Relaxed structures from a DFT study of these cases:
- a Si dangling bond (backed by three C) with added Cl near the interface of Al2O3 on 4H-SiC(0001)
- a Si dangling bond (backed by three C) near the interface of Al2O3 on 4H-SiC(0001)

They can include metastable forms and reference structures, such as a clean host or a free molecule. Learned potentials proposed many of the starting structures, and made any amorphous part.

A periodic cell (Al50C75ClH3O81Si75), relaxed in r2SCAN:
285
Lattice="11.0974 0 0 -0.4268 11.0892 0 0.2194 0.2714 24.2736" pbc="T T T"
C 8.172 0.785 0.121
C 10.323 3.071 0.218
C 7.311 3.737 0.205
C 4.278 4.428 0.169
C 6.48 6.645 0.219
C 0.432 8.196 0.203
C 5.579 9.617 0.176
C 0.052 0.078 0.288
C 5.171 1.507 0.306
C 3.426 7.505 0.278
C 8.67 8.902 0.26
C 2.583 10.467 0.278
C 2.208 2.327 0.371
C 1.29 5.229 0.376
C 9.457 5.97 0.42
Si 6.48 0.254 0.797
Si 8.603 2.511 0.783
Si 5.606 3.261 0.833
Si 4.736 6.179 0.759
Si 6.886 8.39 0.785
Si 8.995 10.672 0.85
Si 0.455 1.83 0.875
Si 7.728 5.44 0.894
Si 1.7 7.008 0.862
Si 3.919 9.198 0.897
Si 0.869 9.886 0.877
Si 3.488 1.063 0.973
Si 2.635 4.046 0.995
Si 10.703 4.732 1.047
Si 9.911 7.689 0.983
C 6.471 0.29 2.716
C 8.601 2.516 2.717
C 5.605 3.264 2.74
C 4.738 6.22 2.699
C 6.907 8.432 2.707
C 9.024 10.661 2.748
C 3.476 1.053 2.817
C 0.493 1.798 2.77
C 2.621 4.021 2.84
C 7.734 5.466 2.781
C 1.752 6.963 2.769
C 9.883 7.7 2.837
C 3.892 9.198 2.77
C 0.916 9.918 2.769
C 10.719 4.737 2.877
Si 1.759 0.552 3.406
Si 9.871 1.297 3.383
Si 6.894 2.022 3.354
Si 3.917 2.785 3.423
Si 0.913 3.507 3.449
Si 8.998 4.23 3.424
Si 6.021 4.992 3.379
Si 3.05 5.757 3.405
Si 8.162 7.199 3.4
Si 5.188 7.943 3.351
Si 2.19 8.686 3.403
Si 10.302 9.435 3.41
Si 7.318 10.156 3.367
Si 4.348 10.904 3.402
Si 0.063 6.475 3.454
C 1.769 0.554 5.294
C 9.877 1.299 5.283
C 6.89 2.028 5.263
C 3.912 2.778 5.304
C 0.92 3.511 5.323
C 9.014 4.244 5.31
C 6.029 4.997 5.28
C 3.054 5.747 5.295
C 0.066 6.474 5.329
C 8.166 7.209 5.294
C 5.187 7.949 5.263
C 2.199 8.686 5.296
C 10.307 9.437 5.298
C 7.317 10.16 5.268
C 4.339 10.903 5.287
Si 6.471 0.303 5.904
Si 3.485 1.045 5.905
Si 0.49 1.783 5.919
Si 8.587 2.52 5.913
Si 5.624 3.27 5.909
Si 2.633 4.02 5.917
Si 10.729 4.745 5.933
Si 7.738 5.486 5.919
Si 4.761 6.233 5.916
Si 1.775 6.966 5.939
Si 9.875 7.71 5.924
Si 6.888 8.441 5.913
Si 3.909 9.179 5.915
Si 0.921 9.916 5.919
Si 9.018 10.662 5.905
C 6.466 0.302 7.792
C 3.492 1.046 7.782
C 0.5 1.783 7.804
C 8.585 2.522 7.801
C 5.631 3.277 7.796
C 2.639 4.024 7.795
C 10.733 4.748 7.813
C 7.753 5.494 7.803
C 4.766 6.236 7.806
C 1.775 6.959 7.824
C 9.879 7.715 7.803
C 6.887 8.444 7.803
C 3.905 9.183 7.813
C 0.928 9.908 7.801
C 9.017 10.664 7.789
Si 8.159 0.795 8.436
Si 5.2 1.547 8.412
Si 2.237 2.294 8.389
Si 10.292 3.018 8.404
Si 7.334 3.784 8.449
Si 4.35 4.509 8.426
Si 9.457 5.996 8.446
Si 0.489 8.185 8.449
Si 8.592 8.941 8.44
Si 2.627 10.423 8.444
Si 10.734 11.125 8.401
Si 1.346 5.233 8.45
Si 6.477 6.718 8.452
Si 3.481 7.459 8.454
Si 5.612 9.67 8.456
C 8.139 0.791 10.338
C 5.203 1.563 10.285
C 2.251 2.308 10.27
C 10.287 3 10.283
C 4.357 4.503 10.32
C 9.478 6.01 10.323
C 6.487 6.714 10.337
C 0.496 8.176 10.343
C 8.59 8.953 10.322
C 10.739 11.12 10.28
C 7.354 3.804 10.367
C 1.343 5.216 10.361
C 3.47 7.455 10.356
C 5.601 9.665 10.361
C 2.624 10.441 10.355
Si 0.518 1.781 10.685
Si 3.515 1.087 10.944
Si 8.58 2.507 10.908
Si 5.652 3.279 10.904
Si 2.653 4.024 10.923
Si 4.785 6.233 10.946
Si 9.015 10.671 10.922
Si 6.422 0.303 10.98
Si 10.706 4.73 10.952
Si 7.804 5.551 11.035
Si 1.763 6.933 10.968
Si 9.871 7.735 10.974
Si 6.888 8.434 10.998
Si 3.892 9.18 10.961
Si 0.921 9.894 10.957
H 4.758 6.2 12.436
O 10.574 4.612 12.534
O 6.191 0.355 12.609
O 3.68 1.203 12.624
O 8.477 2.447 12.575
O 5.656 3.223 12.579
O 2.823 4.055 12.606
O 1.819 6.881 12.632
O 9.745 7.907 12.626
O 6.912 8.293 12.596
O 3.763 9.28 12.611
O 0.877 9.682 12.599
O 9.107 10.754 12.56
Cl 0.833 1.69 12.679
O 8.01 5.709 12.669
Al 4.086 2.977 13.528
Al 4.248 10.85 13.476
Al 8.094 7.421 13.574
Al 9.336 4.152 13.703
Al 1.99 8.504 13.684
Al 10.117 9.453 13.718
Al 9.56 1.087 13.812
Al 6.917 2.377 13.764
Al 2.523 5.427 13.939
O 10.185 2.689 14.385
O 7.925 1.037 14.61
O 5.135 1.989 14.635
O 7.693 3.812 14.587
O 8.669 8.884 14.629
O 2.695 10.141 14.608
O 10.375 11.091 14.561
O 3.924 4.418 14.73
O 2.847 7.091 14.731
O 0.462 8.816 14.798
O 1.236 4.544 14.982
O 9.72 5.341 15.037
Al 1.027 10.989 14.958
O 1.966 1.609 15.138
O 5.126 10.49 15.139
Al 0.666 2.792 15.181
O 7.538 6.834 15.246
Al 7.884 5.161 15.741
Al 6.659 11.198 15.797
Al 0.096 5.513 15.981
Al 3.805 9.622 16.069
Al 4.694 1.389 16.233
Al 8.111 8.381 16.235
Al 4.417 4.407 16.425
Al 2.822 7.17 16.491
O 0.953 6.901 16.623
Al 0.346 8.619 16.637
O 0.542 10.613 16.693
O 10.942 2.392 16.756
O 6.206 4.399 16.767
O 4.523 8.005 16.814
O 6.358 1.392 16.898
O 2.304 8.882 16.872
O 7.346 10.022 16.907
O 3.455 11.122 17.041
O 4.029 2.789 17.14
O 9.672 8.446 17.171
O 8.852 5.062 17.314
O 3.226 5.542 17.269
Al 0.215 0.908 17.588
O 0.3 4.731 17.646
Al 6.816 2.952 17.694
O 7.272 7.444 17.728
Al 9.997 3.581 17.801
Al 1.915 10.434 17.884
O 8.489 2.623 18.103
Al 5.607 7.777 18.204
O 1.821 1.085 18.404
Al 1.846 5.173 18.411
Al 8.628 6.475 18.363
Al 3.25 2.115 18.575
O 0.565 9.036 18.648
O 9.631 11.236 18.585
Al 7.111 10.308 18.696
O 5.529 9.477 18.89
Al 9.886 9.051 19.005
O 2.343 3.557 19.192
O 10.558 2.676 19.319
Al 9.12 1.476 19.427
O 6.135 3.457 19.361
O 9.812 7.221 19.429
O 2.684 9.993 19.377
O 4.575 1.19 19.479
O 5.345 6.453 19.512
O 7.338 0.804 19.572
O 8.169 9.286 19.623
O 1.683 6.434 19.685
Al 4.299 10.475 19.67
O 8.122 5.499 19.768
Al 1.772 8.403 19.846
Al 6.46 5.109 19.941
Al 0.985 2.844 20.121
Al 5.907 2.038 20.452
O 3.371 8.117 20.614
Al 9.428 6.273 20.928
O 1.5 1.37 21.043
O 10.197 9.686 20.951
Al 4.425 6.885 21.059
O 9.601 1.142 21.22
O 0.689 4.188 21.201
Al 1.51 5.815 21.432
Al 8.507 9.177 21.417
O 4.513 10.323 21.433
Al 11.144 0.254 21.486
O 1.361 9.086 21.528
O 4.419 2.552 21.605
O 3.422 5.466 21.602
O 11.02 6.84 21.738
O 8.282 7.386 21.719
O 7.198 2.335 21.791
O 6.438 5.139 21.782
O 5.728 7.872 21.85
O 9.249 4.684 22.015
Al 3.022 9.334 22.035
O 7.262 10.35 21.977
Al 2.972 1.443 22.118
Al 8.246 0.934 22.388
Al 7.656 3.951 22.512
Al -0.01 8.519 22.528
Al 5.745 9.589 22.486
Al 3.941 4.061 22.612
Al 6.88 6.777 22.567
Al 10.847 4.207 22.736
O 2.756 10.964 23.027
O 0.396 0.339 23.138
O 3.527 8.049 23.125
O 9.364 9.144 23.119
O 2.599 2.821 23.171
O 1.232 5.263 23.224
H 5.364 1.77 23.486
H 9.73 6.291 23.606

A periodic cell (Al50C75ClH3O81Si75), relaxed in HSE06:
285
Lattice="11.0974 0 0 -0.4268 11.0892 0 0.2194 0.2714 24.2736" pbc="T T T"
C 8.17 0.79 0.127
C 10.322 3.078 0.225
C 7.31 3.741 0.213
C 4.279 4.433 0.179
C 6.481 6.65 0.227
C 0.431 8.203 0.208
C 5.58 9.62 0.186
C 0.051 0.083 0.287
C 5.171 1.513 0.317
C 3.426 7.513 0.282
C 8.671 8.905 0.257
C 2.583 10.475 0.27
C 2.211 2.332 0.37
C 1.288 5.233 0.371
C 9.457 5.974 0.427
Si 6.48 0.259 0.806
Si 8.603 2.516 0.791
Si 5.605 3.266 0.844
Si 4.735 6.187 0.769
Si 6.889 8.395 0.794
Si 0.456 1.835 0.879
Si 7.728 5.444 0.902
Si 1.699 7.012 0.867
Si 3.916 9.207 0.905
Si 0.87 9.893 0.882
Si 8.996 10.675 0.856
Si 3.487 1.068 0.982
Si 2.633 4.052 1
Si 9.91 7.695 0.99
Si 10.704 4.737 1.055
C 6.471 0.295 2.722
C 8.602 2.52 2.721
C 5.606 3.269 2.747
C 4.738 6.224 2.704
C 6.908 8.436 2.712
C 3.475 1.057 2.824
C 0.493 1.802 2.772
C 2.62 4.025 2.845
C 7.734 5.47 2.787
C 1.752 6.968 2.772
C 9.883 7.705 2.842
C 3.892 9.205 2.777
C 0.917 9.923 2.773
C 9.024 10.665 2.752
C 10.72 4.741 2.884
Si 1.759 0.557 3.409
Si 9.871 1.302 3.385
Si 6.895 2.027 3.358
Si 3.917 2.79 3.426
Si 8.998 4.234 3.427
Si 6.021 4.997 3.383
Si 3.05 5.762 3.408
Si 8.162 7.203 3.404
Si 5.188 7.948 3.354
Si 2.19 8.691 3.406
Si 10.302 9.44 3.412
Si 7.318 10.16 3.371
Si 4.348 10.909 3.407
Si 0.913 3.51 3.453
Si 0.064 6.479 3.457
C 1.769 0.558 5.296
C 9.878 1.304 5.284
C 6.89 2.032 5.265
C 3.912 2.783 5.306
C 0.921 3.514 5.326
C 9.014 4.248 5.311
C 6.029 5.001 5.281
C 3.054 5.752 5.296
C 0.067 6.478 5.33
C 8.166 7.213 5.295
C 5.187 7.953 5.263
C 2.199 8.69 5.297
C 10.307 9.442 5.298
C 7.318 10.164 5.269
C 4.339 10.908 5.289
Si 6.471 0.307 5.904
Si 3.485 1.049 5.905
Si 0.49 1.787 5.92
Si 8.587 2.524 5.913
Si 5.624 3.275 5.908
Si 2.633 4.024 5.916
Si 10.729 4.749 5.931
Si 7.738 5.49 5.917
Si 4.761 6.237 5.915
Si 1.775 6.97 5.938
Si 9.875 7.715 5.922
Si 6.888 8.446 5.911
Si 3.909 9.183 5.914
Si 0.921 9.92 5.918
Si 9.018 10.667 5.904
C 6.466 0.306 7.789
C 3.492 1.05 7.78
C 0.501 1.787 7.804
C 8.585 2.526 7.799
C 5.633 3.281 7.795
C 2.639 4.028 7.793
C 10.734 4.752 7.811
C 7.753 5.498 7.799
C 4.766 6.24 7.803
C 1.775 6.962 7.822
C 9.879 7.719 7.8
C 6.887 8.449 7.798
C 3.905 9.187 7.81
C 0.929 9.911 7.798
C 9.017 10.668 7.786
Si 8.159 0.799 8.432
Si 5.2 1.551 8.408
Si 2.238 2.299 8.386
Si 10.292 3.022 8.4
Si 7.335 3.789 8.445
Si 4.351 4.512 8.421
Si 1.346 5.237 8.449
Si 9.457 6 8.441
Si 6.477 6.723 8.444
Si 3.481 7.464 8.449
Si 0.489 8.188 8.444
Si 8.592 8.944 8.433
Si 2.627 10.427 8.441
Si 10.734 11.128 8.396
Si 5.612 9.674 8.45
C 8.138 0.794 10.332
C 5.203 1.567 10.278
C 2.253 2.313 10.266
C 10.287 3.002 10.277
C 4.359 4.507 10.313
C 9.478 6.014 10.316
C 6.487 6.719 10.325
C 3.47 7.46 10.347
C 0.496 8.179 10.336
C 8.59 8.956 10.312
C 2.623 10.446 10.35
C 10.74 11.121 10.273
C 7.355 3.809 10.361
C 1.342 5.219 10.359
C 5.601 9.668 10.353
Si 0.519 1.782 10.677
Si 3.516 1.091 10.939
Si 8.58 2.51 10.902
Si 5.654 3.282 10.896
Si 2.656 4.028 10.918
Si 10.702 4.731 10.944
Si 4.785 6.238 10.932
Si 0.921 9.895 10.95
Si 9.016 10.674 10.911
Si 6.42 0.305 10.972
Si 7.804 5.559 11.027
Si 1.764 6.938 10.962
Si 9.87 7.74 10.964
Si 6.889 8.436 10.987
Si 3.892 9.186 10.951
H 4.762 6.206 12.42
O 10.559 4.605 12.522
O 9.109 10.753 12.547
O 6.186 0.354 12.598
O 3.686 1.209 12.617
O 8.479 2.447 12.567
O 5.662 3.222 12.57
O 2.833 4.058 12.6
O 1.825 6.888 12.623
O 9.743 7.911 12.614
O 6.913 8.296 12.583
O 3.764 9.288 12.599
O 0.877 9.675 12.589
Cl 0.842 1.675 12.668
O 8 5.727 12.654
Al 4.099 2.978 13.517
Al 4.245 10.853 13.465
Al 8.092 7.42 13.558
Al 9.346 4.122 13.701
Al 1.99 8.501 13.675
Al 10.115 9.447 13.704
Al 9.558 1.071 13.803
Al 6.92 2.376 13.757
Al 2.527 5.413 13.942
O 10.191 2.664 14.375
O 7.922 1.032 14.6
O 5.14 1.994 14.63
O 7.703 3.809 14.576
O 8.671 8.876 14.62
O 2.696 10.127 14.6
O 10.368 11.077 14.551
O 3.924 4.407 14.728
O 2.844 7.078 14.724
O 0.466 8.827 14.792
O 1.24 4.522 14.977
O 9.734 5.303 15.04
Al 1.014 10.96 14.958
O 1.948 1.577 15.138
O 5.112 10.51 15.143
Al 0.664 2.768 15.178
O 7.564 6.826 15.241
Al 7.916 5.155 15.729
Al 6.658 11.2 15.794
Al 0.107 5.489 15.982
Al 3.793 9.621 16.066
Al 4.701 1.373 16.223
Al 8.12 8.376 16.228
Al 4.417 4.387 16.423
Al 2.817 7.161 16.482
O 0.948 6.892 16.606
Al 0.347 8.612 16.631
O 0.532 10.601 16.698
O 10.94 2.385 16.758
O 6.201 4.38 16.767
O 4.513 8.008 16.816
O 6.362 1.389 16.896
O 2.293 8.872 16.863
O 7.344 10.02 16.898
O 3.448 11.115 17.042
O 4.026 2.769 17.135
O 9.676 8.44 17.17
O 8.858 5.063 17.316
O 3.224 5.531 17.263
Al 0.215 0.902 17.593
O 0.308 4.721 17.647
Al 6.817 2.947 17.699
O 7.271 7.446 17.72
Al 10.002 3.574 17.805
Al 1.91 10.419 17.884
O 8.491 2.626 18.112
Al 5.608 7.78 18.199
O 1.82 1.065 18.412
Al 1.854 5.157 18.414
Al 8.623 6.475 18.362
Al 3.248 2.093 18.569
O 9.629 11.236 18.584
O 0.566 9.026 18.657
Al 7.118 10.307 18.692
O 5.536 9.476 18.891
Al 9.886 9.042 19.002
O 2.341 3.538 19.192
O 10.564 2.669 19.322
Al 9.121 1.471 19.428
O 6.137 3.458 19.367
O 9.804 7.22 19.429
O 2.696 9.966 19.365
O 4.575 1.183 19.488
O 5.347 6.455 19.513
O 7.343 0.802 19.568
O 8.178 9.291 19.625
O 1.689 6.418 19.687
Al 4.301 10.466 19.674
O 8.118 5.505 19.769
Al 6.461 5.111 19.946
Al 1.77 8.398 19.857
Al 0.985 2.838 20.132
Al 5.902 2.042 20.457
O 3.358 8.102 20.637
Al 9.422 6.28 20.93
O 10.197 9.682 20.971
O 1.498 1.37 21.061
Al 4.427 6.878 21.061
O 9.597 1.135 21.224
O 0.692 4.182 21.215
Al 1.51 5.809 21.434
Al 8.504 9.181 21.423
O 4.504 10.311 21.438
Al 11.139 0.253 21.501
O 1.361 9.091 21.535
O 4.415 2.548 21.615
O 3.425 5.462 21.612
O 11.02 6.841 21.736
O 8.278 7.391 21.721
O 7.196 2.336 21.793
O 6.439 5.14 21.785
O 5.724 7.863 21.856
O 9.245 4.693 22.019
Al 3.021 9.327 22.047
O 7.253 10.347 21.982
Al 2.973 1.443 22.133
Al 8.24 0.932 22.391
Al 7.655 3.952 22.518
Al -0.017 8.525 22.53
Al 5.736 9.58 22.496
Al 3.944 4.059 22.623
Al 6.882 6.776 22.573
Al 10.841 4.226 22.745
O 2.761 10.965 23.046
O 0.387 0.327 23.15
O 3.543 8.07 23.149
O 9.352 9.138 23.135
O 2.609 2.818 23.191
O 1.228 5.274 23.235
H 5.364 1.779 23.498
H 9.729 6.294 23.613
